Simulation summary

ordered AgSn$_{0.5}$Ge$_{0.5}$SiP$_3$ (P1, No. 1), P1 ordering, 43% unlike pairs / LDA (remark: doubtful: it includes the strain energy of another functional's geometry) / E$_f$ 0.0 eV/atom
Ag1 Cu5 Sn2 (Pmm2, No. 25) / LDA (remark: doubtful: it includes the strain energy of another functional's geometry) / E$_f$ 0.0 eV/atom
barium zirconate (I4/mcm, No. 140), sheared by +4.5% between the [100] and [001] axes / optPBE-vdW / strong-absorption edge at α = 10 × 10⁴ cm⁻¹ 4.007 eV / 589 nm reflectivity 15.44 % / refractive index at 589 nm 2.294 / extinction coefficient k at 589 nm 0.000 / refractive index at 193 nm 1.799 / extinction coefficient k at 193 nm 1.435
Al2 C1 N2 Ti5 (R$\bar{3}$m, No. 166) / rMS-RPBEl / DOS within ~0.2 eV of E$_F$ 0.437 states/eV per atom
C4 Co1 Fe1 Mn2 (I$\bar{4}$, No. 82) / PBEsol / DOS within ~0.2 eV of E$_F$ 0.430 states/eV per atom / spin polarization near the Fermi level -90.32 % / maximum site-projected spin moment 0.658 Bohr magnetons
N6 Zn1 (C2, No. 5), biaxially strained by +0.8% in the (010) plane / HSE06 / distance from N to its farthest first-shell neighbor 1.222 Å / out-of-plane strain normal to (010) -0.660 %
CsRbO8BrCl (R3m) / MN12-SX / strong-absorption edge at α = 10 × 10⁴ cm⁻¹ 7.698 eV / 589 nm reflectivity 4.762 % / refractive index at 589 nm 1.558 / extinction coefficient k at 589 nm 0.000 / refractive index at 193 nm 1.723 / extinction coefficient k at 193 nm 0.002
TiPtS4 (I41md) / rSCAN (remark: doubtful: it includes the strain energy of another functional's geometry) / E$_f$ -0.7 eV/atom